{"formula": "a regular Sn-Al bond with added 2 F near the interface of amorphous Al2O3 on SnO(001)", "case": "0.7 Å into the SnO from interface 1", "xc": "HISS", "remark": "one site in one model; one charge is only metastable; the same calculation in HSE06 missed its lab check", "Fermi level position above the SnO VBM where the stable charge state changes between 0 and -2 [eV]": 0.48}